Q: What does HSE06 give for rubidium hafnium platinum bromide (Rb₄HfPtBr₁₂) (P-3m1, No. 164)?
A: The theoretical smallest direct gap is 2.529 eV.

Task: estimate the HSE06@PBE result for a two-dimensional structure of ordered Hf₀.₅Zr₀.₅S₂.
Answer: theoretical smallest direct gap 2.060 eV

Task: estimate the HSEsol result for silver copper mercury iodide (AgCuHgI₄) (P222, No. 16).
Answer: theoretical smallest direct gap 1.584 eV

Task: estimate the PBEsol result for Ti₂GeO₆ (C222, No. 21) (uniaxial strain ε = -1.2% along [100]).
Answer: theoretical smallest direct gap 3.752 eV

Q: What does rev-vdW-DF2 give for Hf₃SSe₅ (R3, No. 146) (+0.5% (0001) biaxial strain)?
A: The theoretical smallest direct gap is 1.219 eV.

Q: What does PBEsol give for cubic perovskite potassium metaniobate?
A: The theoretical smallest direct gap is 2.153 eV.

Q: What does HSE06 give for a two-dimensional structure of rubidium fluoride (same cell size and shape as CsF)?
A: The theoretical smallest direct gap is 6.317 eV.

Task: estimate the PBE0@PBE result for Zr₃GeO₈ (I-42m, No. 121).
Answer: theoretical smallest direct gap 6.872 eV